Within r2SCAN meta-GGA, Sr2Ag5Sn3 (Ibam) is found to have a mean Sr Bader volume of 20.8 Å3, a mean Ag Bader volume of 24.5 Å3 and a mean Sn Bader volume of 28.3 Å3. Within r2SCAN meta-GGA, Rh4Zn2AlSn (P4/mmm) is found to have a shortest Rh–Al bond length of 2.60 angstrom, a shortest Rh–Zn bond length of 2.60 angstrom and a shortest Rh–Sn bond length of 2.66 angstrom.